Calculated properties

Formula  Case  Method  Remark  Lower limit of log10 of the uptake rate on NH-covered TiN over that on SiO2 (150 °C)  Lower limit of log10 of the uptake rate on NH-covered TiN over that on SiO2 (250 °C)  Lower limit of log10 of the uptake rate on NH-covered TiN over that on SiO2 (350 °C)  Upper limit of log10 of the uptake rate on NH-covered TiN over that on SiO2 (150 °C)  Upper limit of log10 of the uptake rate on NH-covered TiN over that on SiO2 (250 °C)  Upper limit of log10 of the uptake rate on NH-covered TiN over that on SiO2 (350 °C)
TiN(111), with a full layer of NH in the places of the next N versus amorphous SiO2 with 4.1 OH per nm²  initial uptake of RuO4 with no inhibitor, precursor gas at 10 Pa  transition-state theory on optB88-vdW//r²SCAN+rVV10 (no better than guessing on published processes)  r2SCAN+rVV10 missed its lab check on sticking probabilities; first steps on ideal surfaces, not a film's selectivity; one patch of a glass that a learned potential made; the limits are for a further step that takes 1 s or no time; the slab has a lower form; this approach missed its lab check on selectivity; uptake on NH-covered TiN may be too high  10.1  9.0  8.2  22.2  21.1  20.3